Computed values

formula & symmetry & functional & result \\
\hline
Co$_2$PtRh$_5$ & No. 139 & DFT (PBEsol) & mass density 13.11 g cm⁻³; ⟨d$_{NN}$⟩ 2.644 angstrom; unit-cell parameter a 5.289 angstrom; lattice constant c 7.493 angstrom; mean Co-site bond distance (CN = 12) 2.646 angstrom \\
Ga$_2$Mg$_5$Sr & No. 71 & r2SCAN meta-GGA & mass density 3.031 g cm⁻³; ⟨d$_{NN}$⟩ 2.816 angstrom; unit-cell parameter a 4.432 angstrom; b 8.196 angstrom; lattice constant c 10.51 angstrom; mean Sr-site bond distance (CN = 4) 3.364 angstrom \\
Ba$_2$Mg$_4$PbSn$_3$ & No. 115 & r2SCAN meta-GGA & mass density 5.257 g cm⁻³; ⟨d$_{NN}$⟩ 3.057 angstrom; unit-cell parameter a 4.925 angstrom; lattice constant c 12.18 angstrom; mean Pb-site bond distance (CN = 4) 2.965 angstrom \\
Hf$_3$S$_5$TaTe$_3$ & No. 156 & rev-vdW-DF2 & mass density 7.277 g cm⁻³; ⟨d$_{NN}$⟩ 2.609 angstrom; unit-cell parameter a 3.644 angstrom; lattice constant c 25.00 angstrom; mean Ta-site bond distance (CN = 3) 2.501 angstrom \\
GePdSm & No. 63 & DFT (PBEsol) & mass density 8.770 g cm⁻³; ⟨d$_{NN}$⟩ 2.721 angstrom; unit-cell parameter a 4.348 angstrom; b 7.519 angstrom; lattice constant c 7.631 angstrom; mean Pd-site bond distance (CN = 3) 2.508 angstrom \\
Ge$_4$NbRu$_5$ & No. 123 & r2SCAN meta-GGA & mass density 10.54 g cm⁻³; ⟨d$_{NN}$⟩ 2.597 angstrom; unit-cell parameter a 3.004 angstrom; lattice constant c 15.52 angstrom; mean Ge-site bond distance (CN = 8) 2.596 angstrom \\
As$_3$Ga$_2$In$_2$Sb & No. 156 & r2SCAN meta-GGA & mass density 5.466 g cm⁻³; ⟨d$_{NN}$⟩ 2.564 angstrom; unit-cell parameter a 4.236 angstrom; lattice constant c 13.99 angstrom; mean In-site bond distance (CN = 4) 2.627 angstrom \\
Li$_2$MgPbS$_4$ & No. 82 & HSE06 hybrid DFT & mass density 3.403 g cm⁻³; ⟨d$_{NN}$⟩ 2.443 angstrom; unit-cell parameter a 5.701 angstrom; lattice constant c 11.22 angstrom; mean Pb-site bond distance (CN = 4) 2.488 angstrom \\